First-principles data

DFT (r2SCAN) predicts that CuTaTi (P4/nmm, No. 129) has a shear modulus G of 60 GPa and a Young's modulus of 161 GPa.

the study of adsorption in HSE06+D4 (starting from r²SCAN's structures) gives the InScS3(010) surface (Cmc21, No. 36) (remark: at this coverage) an E_ads(H) from HSE06+D4 of 1.46 eV.

DFT (r2SCAN) predicts that V3Cu2 (I4/mmm) has a density of 7.28 g/cm^3, an E_hull (compound itself excluded from the hull) of -1 meV/atom, an atomisation energy per atom of 4.36 eV atom⁻¹ and an electronic DOS g(E_F) of 0.62 per eV per atom.

DFT (r2SCAN) predicts that the NbTi3O(100) surface (Pm-3m, No. 221) has a γ_surf of 1.90 J/m^2.

Experimentally, CuGaSe2 (I-42d) has a band gap of 1.67 eV (chalcopyrite, direct). hybrid DFT (HSE06) gives chalcopyrite CuGaSe2 (I-42d) a calculated direct band gap of 1.41 eV.

DFT (r2SCAN) gives the C15 Pd2Sr(111) surface a γ_surf of 1.02 J/m^2.

PET-MAD, by classical dynamics at 300 K predicts that tetragonal WSi2 (I4/mmm) (temperature: 1600) has a linear expansion coefficient α at 300 K from uMLIP molecular dynamics of 9.2 ppm/°C.

DFT (r2SCAN) gives ScAl(BO3)2 (R-3) a calculated direct band gap of 5.20 eV.

hybrid DFT (HSE06) predicts that Be2GeSiN4 (Pc, No. 7) has a calculated direct band gap of 6.11 eV and a calculated band gap with SOC of 6.07 eV.

the study of a defect in HSE06 (with r²SCAN's lattice and size correction) gives Al_Mg in MgCa3O4 (Cmmm, No. 65) an E_C − E_D (HSE06) of 0.42 eV, an E_A − E_VBM of the defect (HSE06) of 5.22 eV and a deepest defect level from the nearest band edge (HSE06) of 0.42 eV.

DFT (r2SCAN) predicts that Sc7W12MoO48 (P1) has an atomic volume of 18.3 Å3/atom.

DFT (r2SCAN) gives the SnAl3Ba(112) surface (I4mm, No. 107) a γ_surf of 0.60 J/m^2.

DFT (r2SCAN) predicts that Hg8Sr8SeS15 (P1, No. 1) has a net magnetic moment μ of 0.00 μB per atom.

r²SCAN+rVV10 predicts that In7Pt4La3 (C2/m, No. 12) has a shear modulus G of 30 GPa and a Young's modulus of 82 GPa.

vdW-DF-cx gives Pd2NbTe3 (P21/m, No. 11) a net magnetic moment μ of 0.00 μB per atom.

r²SCAN+rVV10 gives Y9Sb5O5 (P4/n, No. 85) an atomic volume of 22.4 Å3/atom.

DFT (r2SCAN) gives Tl2Sm5 (Ibam, No. 72) a density of 8.98 g/cm^3 and an electronic DOS g(E_F) of 0.89 per eV per atom.

DFT (r2SCAN) gives Ag23LiS8F8 (P1, No. 1) an enthalpy of formation of -0.63 eV atom⁻¹.

r²SCAN, against HSE06's band edges predicts that Cu_i in orthorhombic GaLaO3 has a donor ionization energy of 0.83 eV, an acceptor transition level relative to the valence band maximum of 4.58 eV and an ionisation energy of the defect's deepest level with respect to the closer band edge of 2.12 eV.

r²SCAN+rVV10 gives the ZnMg2O3(130) surface (Immm, No. 71) a γ_surf of 1.19 J/m^2.

DFT (PBEsol) predicts that LiPt3B (P-62m) has a net magnetic moment μ of 0.00 μB per atom.

QSGW gives Pt2TlSe3 (P-3m1, No. 164) a calculated electronic band gap of 0.69 eV.

DFT (r2SCAN) gives IrPa3Sr8F44 (P1, No. 1) a shear modulus G of 16 GPa and a Young's modulus of 39 GPa.

DFT (r2SCAN) predicts that BaCaSi (Pnma) has a calculated electronic band gap of 0.44 eV.